Computed values

DFT (r2SCAN) predicts that SrNb3O6 [P6322] has a shear modulus of 75 GPa and a Young's modulus of 188 GPa.